DFT results

At the r2SCAN level, rhombohedral CoAuS$_{2}$ (R$\bar{3}$m, no. 166) shows an electron effective mass of 0.54 mₑ.